DFT results

| Compound | Space group | System | Method | Remark | Result |
|---|---|---|---|---|---|
| α-cristobalite SiO2(101) with 4.9 Q³ silanols/nm² | - | O atom (in ClHO2V; bonded to H and V; accepting an H bond from O, donating an H bond to O) of the adsorbed product of the step O-VOCl2* + H2O → O-VOCl(OH)* + HCl (earlier: VOCl3 binds at O-H and loses Cl as HCl), adsorption density 0.61 nm⁻² | r2SCAN ΔSCF on r2SCAN+rVV10 geometries | not checked against measurements; the product may have lower forms | O 1s core-level shift (CLS) from the line of O bound to V in gas-phase VOCl3 -0.67 eV; initial-state contribution to the O 1s core-level shift relative to O bonded to V in gas-phase VOCl3 -0.69 eV; final-state contribution to the O 1s core-level shift relative to O bonded to V in gas-phase VOCl3 0.02 eV |
| HfZrO4 | Pc | Ta on Hf's site next to interstitial H, net spin 0 μB at charge -2 and 1 μB at charge -3 | r2SCAN + one-dimensional multiphonon theory with HSE06 coupling | such values missed their lab check badly, and real capture can be far faster | direct nonradiative multiphonon electron capture cross section at room temperature, initial charge state -2 2e-20 cm² |
| wurtzite aluminum nitride | - | (C(N)–C(N)) defect complex, charge 0, atom: C with 4 Al at 1.94 to 2.13 Å, part of the defect | r2SCAN ΔSCF | such values missed their lab check | initial-state term of ΔEB(C 1s) (reference: C on the N site, defect charge -1) 2.99 eV |
| hydroxylated α-Al2O3(0001) surface with 15.3 nm⁻² of bridging OH | - | reaction O-SiH3* + H2O → O-SiH2(OH)* + H2 (co-reactant's ligand exchange; following O-H* + SiH3(NiPr2) → O-SiH3* + HNiPr2; the grafted Si is bonded to one O of the surface), lateral cell size 1.37 nm² | rev-vdW-DF2//r2SCAN+rVV10 | r2SCAN+rVV10 missed its lab check on barriers | activation energy from the adsorbed state 1.62 eV; saddle-point energy relative to the reactant asymptote 0.98 eV; backward activation energy from the adsorbed product complex 2.21 eV |
| solution-phase equilibrium [Mn(H3SiO4)(H2O)5]⁺ ⇄ [Mn(H3SiO4)(OH)(H2O)4] + H⁺ (solvent: water) | - | ligand, in any protonation state: silicate | ωB97M-V/SMD//B3LYP-D4 with no outer waters and a literature proton hydration energy | this method missed its lab check; the method's mean absolute error on like measurements is 4.1 log units | negative base-10 logarithm of the acid dissociation constant at 25 °C 9.7; standard molar Gibbs energy of reaction at 25 °C 55.2 kJ/mol |
| hydroxylated (-111) surface of monoclinic HfO2 with 2.3 terminal and 2.3 bridging OH groups per nm² | - | F atom (bonded to Hf of the surface) of reacted SF4 (split into F3S (on O) and F (on Hf)), adsorption density 0.76 nm⁻² | HSE06 ΔSCF on r2SCAN+rVV10 geometries | not checked against measurements; other products may be lower | ΔBE F 1s vs. gaseous SF4 reference averaged over 4 F atoms bonded to S -5.18 eV |
| Cu(H2O)4+ + C9H6NO- = Cu(C9H6NO)(H2O) + 3 H2O (in aqueous solution) | - | ligand, in any protonation state: 8-hydroxyquinolinate | LC-ωPBE-D3(BJ)/SMD//B3LYP-D4 with no outer waters | the same calculation in ωB97M-V/SMD missed its lab check; the method's mean absolute error on like measurements is 10.4 log units | log K for binding at 25 °C 16.7 |
| aqueous cleavage of the Zn-O bond of Zn(OH)(H2O)2-OSn(OH)3 (a cluster model of an oxide of In, Ga, Zn or Sn, such as IGZO or ITO) by water | - | microsolvated by 3 additional waters, hydrolysis in pure water | LC-ωPBE-D3(BJ)/SMD//B3LYP-D4 | this method missed its lab check; the metal has fewer neighbors than in many solids, so may react far more easily than its film; the metal may hold too few waters; ωB97M-V's barriers on metals are below measured ones; forms with a further bridge, which can be much lower, were left out | overall free-energy barrier ΔG‡ (25 °C, largest climb from the reactants or any earlier minimum) 34.2 kJ/mol; log10 of the per-bond transition state theory rate in s⁻¹ at 25 °C in pure H2O 6.8 |
| cyclo[C(CH2O)CHCHCHCH]_ads → cyclo[C(CHO)CHCHCHCH]_ads + H_ads at the platinum (111) surface | - | - | harmonic transition-state theory on rev-vdW-DF2 | this method missed its lab check on barriers | base-10 logarithm of the forward reaction rate constant in s⁻¹ at 200 °C 11.0; base-10 logarithm of the forward reaction rate constant in s⁻¹ at 300 °C 11.4; base-10 logarithm of the forward reaction rate constant in s⁻¹ at 400 °C 11.7; common logarithm of the rate constant of the back reaction in s⁻¹ per site, at 300 °C and unit coverages 5.5 |
| ZnSe (F-43m) with Cl replacing 3.12% of the Se atoms (6.9×10²⁰ cm⁻³) | - | neutral dopants on a regular lattice, r2SCAN cell of the dopant-free crystal, SOC off | r²SCAN | not checked against measurements | VBM shift upon doping, with host-core alignment -0.071 eV; fraction of spectral weight preserved at the valence band edge 97 %; chlorine character of the valence band edge 0.6 %; doping-induced conduction band edge shift (aligned at the host cores) -0.097 eV; conduction-band-edge spectral weight after doping 98 %; Cl character at the bottom of the conduction band 1.4 % |
| amorphous HfO2 on monolayer WSe2 | - | O atom (bonded to 3 Hf at 2.02 to 2.11 Å; 2.7 Å from the defect's centre; 4.5 Å into the amorphous HfO2 from the other interface) at interstitial H (charge +1; 6.7 Å into the amorphous HfO2 from the interface) in a stack | PBEsol ΔSCF on HSE06+D3(BJ) geometries | atoms' shifts narrowly missed their lab check; one small model of the interface; includes a wider rearrangement of the stack | O 1s binding energy shift relative to the average inside the defect-free amorphous HfO2 0.00 eV; O 1s initial-state shift with respect to the average binding energy in the interior of the amorphous HfO2 without the defect -0.10 eV; total minus initial-state O 1s BE shift, both measured from the mean line inside the amorphous HfO2 with the defect absent 0.10 eV |
| orthorhombic antimony(III) selenide | Pnma, no. 62 | I(Se) center, Wyckoff position 4c, coordinated by 3 Sb at an average distance of 2.76 Å | r2SCAN+rVV10 | - | d_min(I–Sb), q = -1 3.11 Å; magnitude of the I displacement from its lattice site for defect charge -1 0.25 Å |